formula	system	theory	distance between Si and As at the transition state, the shorter of two bonds the reaction forms [angstrom]	TS bond distance Si-As, longer of the two bonds formed in the reaction [angstrom]	TS bond length of the Si–Si bond that is cleaved [angstrom]	lower bound on the size of the imaginary frequency along the reaction coordinate at the TS [cm^-1]
clean GaAs(001)-β2(2×4)	reaction Si2H6(g) → SiH3* + SiH3* (dissociative adsorption) at the two atoms of one dimer (bare As and bare As), top-dimer site, 2.55 nm² simulation cell	r2SCAN+rVV10	2.38	2.85	2.92	155